Computed values

PBE0-D3(BJ)//ωB97X-D3(BJ) run on the gas-phase ion-pair formation e⁻ + VOBr → VBr⁺ + O⁻ + e⁻ (remark: not checked against measurements) finished: thermochemical threshold Eth(0 K) = 12.28 eV
B2GP-PLYP-D3(BJ)//ωB97X-D3(BJ) run on gas-phase dissociation Hf(NMe2)3(NEtMe) → Hf(NMe2)2(NEtMe) + NMe2 (remark: not checked against measurements) finished: D_0 = 4.22 eV
r²SCAN run on amorphous In-Ga-Zn oxide (In:Ga:Zn = 2:1:1), O atom (bonded to 2 In and 1 Zn at 1.88 to 2.09 Å), defect-free, quenched sample 7 (remark: such values missed their lab check; a learned potential made the glass) finished: ¹⁷O quadrupole coupling constant (C_Q) = 3.58 MHz, electric-field-gradient (EFG) asymmetry η = 0.21
ωB97M(2)//PBE0-D3(BJ) run on gas-phase reaction WEt6 + H2O → WEt5(OH) + C2H6 (remark: not checked against measurements) finished: enthalpy change of the reaction at 298 K = -142.5 kJ mol⁻¹
transition-state theory on ωB97M-V//r2SCAN+rVV10 run on methylated a-SiO2 (SiOCH model) with 2.8 Si-CH3 and 1.4 OH per nm², bis(ethylcyclopentadienyl)ruthenium adsorbed on a full inhibitor layer of 1,3-diisopropylimidazol-2-ylidene (bound by IiPr + H* → C9H17N2*; 0.7 per nm²), 1.45 nm² cell, gas at 10 Pa (remark: not checked against measurements; one patch of a glass that a learned potential made; the slab may have a lower form; with estimated vibrations) finished: log10(θ) at adsorption-desorption equilibrium for the intact molecule, 250 °C, reactions ignored = -6.0
transition-state theory on r2SCAN+rVV10 run on amorphous Ta2O5 with 4.7 OH per nm², reaction O-H* + Ru(EtCp)2 → O-Ru(EtCp)* + EtCpH (Ru(EtCp)2 = bis(ethylcyclopentadienyl)ruthenium) at a full inhibitor layer of bis(dimethylamino)dimethylsilane (bound by SiMe2(NMe2)2 + H* → SiC4H12N* + C2H7N; 3.1 per nm²), less one molecule per cell,, 1.27 nm² cell, gas at 10 Pa (remark: not checked against measurements; no saddle was found; one patch of a glass that a learned potential made; the products lie above the transition state; the slab has a lower form; with estimated vibrations) finished: lg of the reactive collision probability at the surface at 250 °C = -18.9
rev-vdW-DF2 run on transfer of one hydrogen atom from a ligand of adsorbed Ru(acac)3 onto the Ru(10-11) surface to leave adsorbed Ru(CH3C(O)CHC(CH2)O)(acac)2, acac: acetylacetonate (remark: this method puts whole depositions too far uphill; close to its periodic image, so may depend on the cell's size) finished: surface reaction energy ΔE, each adsorbate in its own cell = -0.68 eV
r2SCAN+rVV10 run on pristine MgO(100), Cl atom (bonded to Zr, and to Mg of the surface; one of 4 alike) of intact adsorbed ZrCl4, coverage 0.71 per nm² (remark: a bond of the surface opens) finished: r(Cl-Zr) = 2.45 angstrom, length of the Cl-Mg bond to the substrate = 2.73 angstrom, vertical offset Δz from the highest non-H atom of the pre-adsorption surface = 2.8 angstrom
r2SCAN + transition-state theory run on oxygen vacancy in amorphous In–Ga–O (In:Ga = 1:2), 180-atom sample no. 8 (remark: a learned potential made the glass; not checked against measurements; corrected for the glass's own relaxation; a lower path may be missing) finished: log10(D [cm²/s]) (q = +2, T = 100 °C) = -26.8, log10(D [cm²/s]) (q = +2, T = 200 °C) = -21.1, log10(D [cm²/s]) (q = +2, T = 300 °C) = -17.3, log10(D [cm²/s]) (q = +2, T = 400 °C) = -14.8
rev-vdW-DF2//r2SCAN+rVV10 run on HF adsorbed on β-Si3N4(0001) with 6.0 Cl and 6.0 NH per nm², coverage 0.67 per nm², intact (remark: not checked against measurements; at best metastable, as a reacted form is lower in r2SCAN+rVV10) finished: adsorption energy, defined as E(adsorbate/surface) − E(surface) − E(free adsorbate) = -0.16 eV
TASK on r2SCAN geometries run on Ge (P63/mmc), four-layer cubic inclusion on (0001), both faces together, repeated every 59 Å (remark: not checked against measurements; a shift away from the gap comes only from the repetition) finished: calculated bandgap narrowing = -0.031 eV, valence band edge shift with respect to the perfect crystal = -0.023 eV, ΔEc relative to the perfect crystal (positive = higher in energy) = 0.008 eV
a collision-limit estimate on PBE0-D3(BJ) run on gas-phase reaction SiF3(OEt) → SiF2(OEt) + F (remark: not checked against measurements) finished: maximum possible log10 k∞ at 200 °C, k∞ in s⁻¹ = -54.4, maximum possible log10 k∞ at 300 °C, k∞ in s⁻¹ = -41.8, maximum possible log10 k∞ at 400 °C, k∞ in s⁻¹ = -32.9
LDA run on polar orthorhombic (Pca21) ZrO2 with Ti on 6.25% of the cation sites, (001) film at 0% biaxial strain, one quasi-random Zr30Ti2O64 cell, single domain, axis 1 the long one and 3 along the polarization as counted from fluorite (remark: not checked against measurements) finished: C11 = 381 GPa, C22 = 386 GPa, C33 = 369 GPa, C23 = 127 GPa, C13 = 115 GPa, C12 = 152 GPa
r2SCAN on HSE06 geometries run on ordered Hf0.5Zr0.5O2 (Pc), Al at the Hf position next to a missing O atom, polar orthorhombic phase, Hf and Zr in alternate (001) planes, charge +2, spin 1/2, on the O site with 2 Hf and 2 Zr at a mean 2.19 Å, about C1 symmetry, nucleus: Al with 6 O at 1.91 to 1.96 Å, part of the defect, 1.94 Å from the atom with the most spin finished: e²qQ/h of ²⁷Al = 2.78 MHz, integrated spin magnetization in the atom's Voronoi volume = -0.009 electrons
HSE06 (partly with r2SCAN force constants) + T-matrix and Boltzmann transport run on wurtzite GaN (P63mc), interstitial O, charge -2, no free-carrier scattering, 1e20 defects/cm³, 300 K, relaxation-time approximation (remark: the same calculation in r2SCAN missed its lab check on dopants that give free carriers; the defect's scattering is probably a little low) finished: frequency below which phonons carry 50% of the heat = 1.9 THz, MFP below which phonons contribute 50% of the lattice thermal conductivity = 890 nm
scalar-relativistic LDA run on an isolated pair of neutral Si and S atoms, lowest electronic state found, relative to the separate atoms (remark: not checked against measurements) finished: interaction energy at a separation of 1.5 Å = -1.550 eV, interaction energy at a separation of 1.6 Å = -4.478 eV
r2SCAN+rVV10//rev-vdW-DF2 run on solid Ga3(NMe2)3H6, molecular crystal, space group P21/c, 4 formula units per primitive cell (remark: the same calculation in rev-vdW-DF2 missed its lab check on differences between like compounds; melting and decomposition are ignored) finished: log10 of the 25 °C saturation vapor pressure in Pa = -1.0, log10 of the 75 °C saturation vapor pressure in Pa = 1.2, log10 of the 125 °C saturation vapor pressure in Pa = 2.9, temperature giving 1 Torr saturation vapor pressure over the solid = 373 K
RPBE//rev-vdW-DF2 run on surface reaction CH3CH(CH3)OH* → CH3CH(CH3)O* + H* on the Al-terminated γ-TiAl(110) surface (remark: not checked against measurements) finished: surface reaction energy ΔE, each adsorbate in its own cell = -0.87 eV
HSE06 + Boltzmann transport with a constant mean free path run on Pt2MoSi3 (Pmc21), r2SCAN structure, axes a < c < b (remark: not checked against measurements) finished: relative resistivity change in a transverse magnetic field (orbital effect, averaged over three axes, B times mean free path of 100 T nm) = 0.65 %, relative resistivity change in a transverse magnetic field (orbital effect, averaged over three axes, B times mean free path of 1000 T nm) = 27 %, relative resistivity change from orbital motion in a longitudinal magnetic field, averaged over three axes at Bℓ = 100 T nm = 0.17 %, relative resistivity change from orbital motion in a longitudinal magnetic field, averaged over three axes at Bℓ = 1000 T nm = 6.4 %
ωB97M-V//r2SCAN+rVV10 with a CCSD(T) cluster correction run on H-covered 4H-SiC(11-20), reaction SiHCl(g) + H* → SiH2Cl* (insertion in a surface bond) at a surface Si atom, 1.07 nm² cell (remark: not checked against measurements) finished: pre-reaction adsorption energy, negative when bound = -0.63 eV, overall reaction energy, from the separated reactants to the product = -1.98 eV
ωB97X-D3(BJ) run on gas-phase reaction Hf(MeCp)2(CH3)2 + B(OH)(OSiH3)2 → Hf(OB(OSiH3)2)(MeCp)2(CH3) + CH4, second reactant: a molecular model of boron's hydroxyl; surface modeled: silica finished: Δ‡S at 298 K and 1 bar (singlet PES, referenced to separated reactants) = -220.1 J/(mol K), vibrational zero-point component of Δ‡H on the singlet PES referenced to the separated reactants = 2.4 kJ mol⁻¹
HSE06 on r2SCAN geometries run on amorphous In-Ga-O with In:Ga = 1:5, O atom (bonded to 1 In and 2 Ga; 2.69 Å from the defect) at interstitial H (charge +1; as a hydroxyl; nearest metals Ga at 2.4 Å, Ga at 2.5 Å, In at 2.5 Å, Ga at 2.8 Å and Ga at 2.9 Å) (remark: such values missed their lab check; a learned potential made the glass) finished: ¹⁷O quadrupole coupling constant (C_Q) = 5.00 MHz
harmonic transition-state theory on r2SCAN+rVV10//rev-vdW-DF2 run on AlH(CH3)Cl(a) → AlH(CH3)(a) + Cl(a) on the Al-terminated (110) face of Al3Ta (remark: the same calculation in rev-vdW-DF2 missed its lab check on barriers) finished: log10 k_fwd (s⁻¹) at 200 °C = 8.0, log10 k_fwd (s⁻¹) at 300 °C = 9.0, log10 k_fwd (s⁻¹) at 400 °C = 9.6, log10 of the backward rate constant in site⁻¹ s⁻¹ at 300 °C and unit coverages = 13.0, base-10 logarithm of the reactive sticking coefficient at 300 °C = 0.0
rev-vdW-DF2 run on the reaction P(CH3)3* → P(CH3)2* + CH3* on Cu(111) (remark: this method missed its lab check) finished: forward barrier Ea,fwd, referenced to the adsorbed reactant = 1.66 eV, saddle-point energy with respect to the gaseous reactant = 0.20 eV
HSE06 on r2SCAN geometries run on melt-quenched amorphous InGaZnO4 (quench rate 3 K/ps), O atom (bonded to 1 In and 3 Zn; 2.88 Å from the defect) at an O vacancy holding one H (charge +1; as H on metal; the missing O was bonded to 3 Ga; nearest metals Ga at 1.6 Å, Ga at 2.1 Å, Ga at 2.7 Å, Ga at 2.8 Å and In at 3.3 Å) (remark: such values missed their lab check; a learned potential made the glass; includes a lasting rearrangement of the glass) finished: ¹⁷O quadrupole coupling constant (C_Q) = 1.76 MHz
RPBE run on Ru3LuB2 (P6/mmm) (remark: not checked against measurements; the lattice has imaginary phonons at 295 K in one or more functionals) finished: ballistic-limit conductance per cross-sectional area, current crossing the (0001) plane = 0.767 ×10¹⁵ S/m², ballistic-limit conductance per cross-sectional area, current crossing the (10-10) plane = 0.560 ×10¹⁵ S/m², ballistic-limit conductance per cross-sectional area, current crossing the (11-20) plane = 0.559 ×10¹⁵ S/m², ballistic-limit conductance per cross-sectional area, current crossing the (10-11) plane = 0.729 ×10¹⁵ S/m², average Sharvin conductance per unit area over all plane orientations = 0.653 ×10¹⁵ S/m²
r2SCAN ΔSCF on r2SCAN+rVV10 geometries run on clean Rh(111) surface, C atom (bonded to H and 2 C, and to 3 Rh of the surface) of intact adsorbed MgCp2, coverage 1.01 per nm² (remark: its lab check passed, but had no case like this; partly dissociated, with a bond stretched by over 18%; at best metastable, as a reacted form is lower) finished: C 1s binding energy (referenced to the Fermi level, calibrated to one measured line) = 284.45 eV
r2SCAN-D4//ωB97X-D3(BJ) run on initial complex formed between ZrCl4 and SiCl2 in the gas phase en route to the insertion product Zr(SiCl3)Cl3, singlet (remark: not checked against measurements) finished: 298 K enthalpy referenced to the isolated reactants = -63.5 kJ mol⁻¹
optB88-vdW//r2SCAN+rVV10 run on AlN(0001) with three NH2 and one NH3 per four surface Al atoms, reaction N-H* + Mo(NtBu)2(NMe2)2 → N-Mo(NtBu)(NHtBu)(NMe2)2* (Mo(NtBu)2(NMe2)2 = bis(tert-butylimido)bis(dimethylamido)molybdenum), 1.00 nm² cell (remark: not checked against measurements; the polar slab has an unscreened field) finished: reaction energy from the separated reactants to the adsorbed products, with the surface annealed = 0.32 eV
r²SCAN run on hydrogen interstitial defect in amorphous In-Ga-Zn oxide of metal composition In:Ga:Zn = 1:4:1, charge -1, with H bonded to Ga at 1.80 Å, In at 1.92 Å, and 2.46 Å from the nearest O (remark: a learned potential made the glass; this method's wavenumbers just missed their lab check) finished: frequency of the highest harmonic H mode = 1318 1/cm, H Bader charge = -0.46 e
PBEsol (partly with r2SCAN force constants) + T-matrix and Boltzmann transport run on GaP, Si at the Ga position, charge +1, no free-carrier scattering (remark: the same calculation in r2SCAN missed its lab check on dopants that give free carriers; the defect's scattering is probably a little low) finished: κL at 300 K with 1 × 10¹⁷ defects/cm³ = 96.9 W/m·K, lattice thermal conductivity κL (300 K, 1e18 defects/cm³) = 96.4 W/m·K, κL at 300 K with 1 × 10¹⁹ defects/cm³ = 91.6 W/m·K, κL at 300 K with 1 × 10²⁰ defects/cm³ = 66.2 W/m·K, 300 K lattice thermal conductivity at a defect density of 1E21 cm-3 = 28.9 W/m·K
r2SCAN on r2SCAN+rVV10 geometries run on unsupported (001) nanosheet comprising 6 cationic layers of orthorhombic Pca21-HfO2, polar axis c, with 2 NH3 taken up on each face per 26 Å² cell, faces named by its polarization as cut (remark: not checked against measurements; the film left that phase as it relaxed, and what it became depends on the search) finished: surface excess energy per unit area relative to the parent crystal and gaseous NH3 at 0 K, averaged over both sides = 0.529 J m-2, E_rel w.r.t. monoclinic P21/c bulk and NH3(g) at 0 K = 205.9 meV per cation